When coesite (SiO2) (ε_biax = -0.8% in the (010) plane) is calculated with non-SCC DFTB (tight binding), the strain-induced change in total energy is 1.083 meV atom⁻¹ and the mean in-plane normal stress in the tension-positive convention is -1.905 GPa.